Simulation summary

1. amorphous mixed oxide of indium, gallium and zinc in the atomic proportions 4:2:3, In atom (bonded to 4 O; to 5 O without the defect; 2.38 Å from the defect) at an O vacancy holding one H (charge -1; as H on metal; the missing O was bonded to 3 In and 1 Zn; nearest metals In at 1.9 Å, In at 2.2 Å, In at 2.2 Å, In at 2.4 Å and Zn at 2.9 Å): r2SCAN (remark: not checked against measurements; a learned potential made the glass; it may ionize in a larger cell; metals trap two of the electrons, and in HSE06 such forms are almost never as stable as charge +1; without the cell's charged background, about 0.2 eV higher per unit of positive charge; with the core hole its sign may differ) ΔEB(In 1s, initial state) with respect to the pristine-film In average 0.10 eV, initial-state In 1s core-level binding energy shift relative to the same atom in the defect-free structure 0.32 eV
2. gas-phase reaction WI2 → WI + I: a collision-limit estimate on ωB97M(2)//PBE0-D3(BJ) (remark: not checked against measurements) log10 of an upper bound on the high-pressure rate constant in s⁻¹ at 200 °C -19.1, log10 of an upper bound on the high-pressure rate constant in s⁻¹ at 300 °C -13.1, log10 of an upper bound on the high-pressure rate constant in s⁻¹ at 400 °C -8.8
3. isolated neutral Cd–Lu atom pair, lowest electronic state found, spin-unrestricted: scalar-relativistic r²SCAN (remark: spin-contaminated, so the true ground state's may differ) net number of unpaired spins at a separation of 2.2 Å 1, net number of unpaired spins at a separation of 2.4 Å 1
4. initially bare bixbyite Y2O3(111), after adsorbing 9.3 HCl per nm², 1.94 nm² cell: r²SCAN+rVV10 (remark: a rebuilt layer, which a real surface needn't reach) mean net atomic charge (Bader) before modification, surface Y that gains 2 added Cl neighbours 2.19 e, mean net atomic charge (Bader) after modification, surface Y with 2 added Cl neighbours 2.22 e, initial mean bond distance to back-bonded O neighbors, intact bonds, for surface Y that takes up 2 added Cl 2.286 angstrom, mean d(Y–O) of intact back bonds, post-modification, surface Y with 2 added Cl 2.299 angstrom
5. gas-phase dissociation Se2 → Se + Se, parent molecule: diselenium: CCSD(T)//ωB97X-D3(BJ) (remark: not checked against measurements) bond dissociation energy at 0 K 3.20 eV
6. an adatom of W on free-standing monolayer WSi2N4: rev-vdW-DF2 (remark: not checked against measurements) binding energy of the free neutral atom to the sheet (positive if bound) 0.37 eV
7. aqueous SiH(GeH3)(SiH3)-GeH3 + OH⁻ reaction (Si–Ge cleavage, SiGe cluster model), 3 further explicit waters, etchant at 1 mol/L, direct path with no adduct: ωB97M-V/SMD//B3LYP-D4 (remark: this method missed its lab check; ωB97M-V's barriers for Ge and SiGe are far above those from measured etch rates) ΔG‡(25 °C, largest rise from reactants or any earlier minimum) 66.3 kJ mol⁻¹, log10 k (Eyring, per bond, k in s⁻¹, 25 °C, 1 M etchant) 1.2, per-bond log_10(k_TST/L mol⁻¹ s⁻¹) at 25 °C in the dilute limit 1.2
8. α-quartz SiO2 (space group P3221), interstitial C, charge -1, C1 symmetry: HSE06 at r²SCAN's lattice C-O bond distance at the defect site 1.332 angstrom
9. rhombohedral InGaZnO4 (R3m) with Nb substituting for 25% of the Zn (3.1×10²¹ dopants per cm³), crystal with Ga and Zn in separate layers, periodic array of neutral dopants, at the undoped r2SCAN lattice, no spin-orbit coupling: r2SCAN (remark: not checked against measurements; the valence band edge is ill-defined) mean energy of the lowest majority-spin Nb d level in the conduction band (above the valence band edge) 3.11 eV, bottom of the lowest majority-spin Nb d level in the conduction band (above the valence band edge) 2.97 eV, top of the lowest majority-spin Nb d level in the conduction band (above the valence band edge) 3.24 eV, occupation of the lowest majority-spin Nb d state in the CB 100 %, share on Nb of the lowest majority-spin Nb d level in the conduction band 76 %
10. the transition state of the gas-phase silylation Nb(CH3)3Cl2 + SiH4 → Nb(SiH3)(CH3)2Cl2 + CH4, singlet path: ωB97X-D3(BJ) bond-forming H···C distance 1.53 angstrom, Mayer bond order of the forming H-C bond 0.28
11. zinc-blende InP (space group F-43m), interstitial H, charge -1: r2SCAN shortest H–In distance around H (×2) 2.18 angstrom, d(H–In) for the 3rd nearest In atom 2.52 angstrom, H–In distance (4th nearest In atom) 2.56 angstrom, minimum hydrogen–phosphorus separation r_min 2.99 angstrom, d(H–P) for the 2nd–5th nearest P atoms 3.06 angstrom, H–P distance (6th nearest P atom) 3.14 angstrom
12. an extra Ca atom in amorphous SiO2 of ordinary density, built by bond switching, charge +2, Fermi level at mid-gap, mean over cells' lowest sites: PBEsol on r²SCAN geometries (remark: not checked against measurements; the glass is a bond-switching model) solution energy referenced to bulk Ca -1.78 eV, E_sol vs. isolated Ca atom -3.89 eV